First-principles data

orthorhombic zirconium diphosphide (ZrP$_2$) (No. 62)
functional: HSE06 + SOC
a-axis Seebeck coefficient α$_a$ (undoped, T = 300 K): -18 μV K⁻¹
a-axis Seebeck coefficient α$_a$ (undoped, T = 600 K): -32 μV K⁻¹
a-axis Seebeck coefficient α$_a$ (undoped, T = 900 K): -43 μV K⁻¹
intrinsic b-axis thermopower at room temperature: 20 μV K⁻¹
intrinsic b-axis thermopower at 600 K: 34 μV K⁻¹
intrinsic b-axis thermopower at 900 K: 37 μV K⁻¹

tetragonal ZrPbO$_4$ (No. 109)
functional: r²SCAN + SOC
a-axis Seebeck coefficient α$_a$ (undoped, T = 900 K): -577 μV K⁻¹
S$_c$ (undoped, 900 K): -646 μV K⁻¹

monoclinic HgAg$_2$SiSeS$_3$ (No. 8)
functional: r²SCAN + SOC
remark: The undoped crystal's own electrons and holes change the coefficient by 10 μV/K or more up to 10¹⁸ per cm³ at 600 K and up to 10¹⁹ at 900 K, and the second set's often at heavier doping and lower temperature too. Those values, of which some even have their sign reversed, hang on the gap, and on giving electrons and holes the same relaxation time. r2SCAN usually makes a gap too narrow. HSE06 gives these bands a gap of 1.33 eV
thermoelectric power of the undoped crystal along its lowest-resistivity direction at 600 K: -237 μV K⁻¹
thermoelectric power of the undoped crystal along its lowest-resistivity direction at 900 K: -321 μV K⁻¹
Seebeck coefficient α without doping (second most conductive axis, T = 600 K): -437 μV K⁻¹
Seebeck coefficient α without doping (second most conductive axis, T = 900 K): -174 μV K⁻¹
intrinsic thermopower along the third most conductive direction at 600 K: -553 μV K⁻¹
intrinsic thermopower along the third most conductive direction at 900 K: -362 μV K⁻¹

triclinic SnZnCu$_2$Se$_3$S (No. 1)
functional: r²SCAN + SOC
remark: The undoped crystal's own electrons and holes change the coefficient by 10 μV/K or more up to 10¹⁸ per cm³ at 300 K, up to 10¹⁹ at 600 K and up to 10²⁰ at 900 K, and the second set's often at heavier doping and lower temperature too. Those values, of which some even have their sign reversed, hang on the gap, and on giving electrons and holes the same relaxation time. r2SCAN usually makes a gap too narrow. HSE06 gives these bands a gap of 0.86 eV
thermoelectric power of the undoped crystal along its lowest-resistivity direction at room temperature: -226 μV K⁻¹
thermoelectric power of the undoped crystal along its lowest-resistivity direction at 600 K: -116 μV K⁻¹
thermoelectric power of the undoped crystal along its lowest-resistivity direction at 900 K: -93 μV K⁻¹
Seebeck coefficient α without doping (second most conductive axis, T = 300 K): -240 μV K⁻¹
Seebeck coefficient α without doping (second most conductive axis, T = 600 K): -110 μV K⁻¹
Seebeck coefficient α without doping (second most conductive axis, T = 900 K): -93 μV K⁻¹

L12 yttrium trialuminide (No. 221)
functional: r²SCAN + SOC
remark: The undoped crystal's own electrons and holes change the coefficient by 10 μV/K or more up to 10²¹ per cm³ at 300 K, up to 10²¹ at 600 K and up to 10²¹ at 900 K, and the second set's often at heavier doping and lower temperature too. Those values, of which some even have their sign reversed, hang on the overlap, and on giving electrons and holes the same relaxation time. r2SCAN can close a real gap. HSE06 gives these bands no gap
intrinsic Seebeck coefficient at room temperature: 0 μV K⁻¹
intrinsic Seebeck coefficient at 600 K: 0 μV K⁻¹
intrinsic Seebeck coefficient at 900 K: -1 μV K⁻¹

Ba2ZnAsN (P21/m)
functional: HSE06 + SOC
intrinsic Seebeck coefficient at 900 K: 280 μV K⁻¹

monoclinic OsSbTe (No. 14)
functional: HSE06 + SOC
intrinsic Seebeck coefficient at 900 K: 125 μV K⁻¹

Sc2Rh5GaB2 (P4/mbm)
functional: r²SCAN + SOC
remark: The undoped crystal's own electrons and holes change the coefficient by 10 μV/K or more up to 10²¹ per cm³ at 300 K, up to 10²¹ at 600 K and up to 10²¹ at 900 K, and the second set's often at heavier doping and lower temperature too. Those values hang on the overlap, and on giving electrons and holes the same relaxation time. r2SCAN can close a real gap. HSE06 gives these bands no gap
a-axis Seebeck coefficient α$_a$ (undoped, T = 300 K): 34 μV K⁻¹
a-axis Seebeck coefficient α$_a$ (undoped, T = 600 K): 60 μV K⁻¹
a-axis Seebeck coefficient α$_a$ (undoped, T = 900 K): 74 μV K⁻¹
S$_c$ (undoped, 300 K): 15 μV K⁻¹
S$_c$ (undoped, 600 K): 19 μV K⁻¹
S$_c$ (undoped, 900 K): 13 μV K⁻¹